Within r²SCAN, Ba4Be4Si19 (P42mc) is found to have a density ρ of 3.46 g/cm3, an E_hull (compound itself excluded from the hull) of 3 meV atom⁻¹ and an energy of cohesion of 4.36 eV atom⁻¹. Within r2SCAN+rVV10, IrN2O7 (P1) is found to have a density ρ of 4.60 g/cm3, an E_hull (compound itself excluded from the hull) of 33 meV atom⁻¹, an energy of cohesion of 4.12 eV atom⁻¹ and a density of states at the Fermi level of 0.19 per eV per atom. Within r²SCAN, Ag3Sn6As (P-3m1) is found to have a density ρ of 7.29 g/cm3, an E_hull (compound itself excluded from the hull) of 146 meV atom⁻¹, an energy of cohesion of 2.97 eV atom⁻¹ and a density of states at the Fermi level of 0.25 per eV per atom. Within r²SCAN, Fe2CoPd (Fm-3m) is found to have a density ρ of 8.97 g/cm3, an energy of cohesion of 4.55 eV atom⁻¹ and a density of states at the Fermi level of 1.277 per eV per atom. Mg3IrO6 (R-3) was studied in r²SCAN, where its density ρ equals 5.54 g/cm3, its E_hull (compound itself excluded from the hull) equals 27 meV atom⁻¹ and its energy of cohesion equals 5.00 eV atom⁻¹. Within r2SCAN+rVV10, ordered CdSn0.5Si0.5As2 (I-4) is found to have a density ρ of 5.41 g/cm3, an E_hull (compound itself excluded from the hull) of 2 meV atom⁻¹ and an energy of cohesion of 3.08 eV atom⁻¹. Al2IrO6 (P42/mnm) was studied in r²SCAN, where its density ρ equals 6.67 g/cm3, its E_hull (compound itself excluded from the hull) equals 42 meV atom⁻¹ and its energy of cohesion equals 5.62 eV atom⁻¹. GaTiSbO6 (Fdd2) was studied in r2SCAN+rVV10, where its density ρ equals 5.25 g/cm3, its E_hull (compound itself excluded from the hull) equals 67 meV atom⁻¹ and its energy of cohesion equals 5.40 eV atom⁻¹.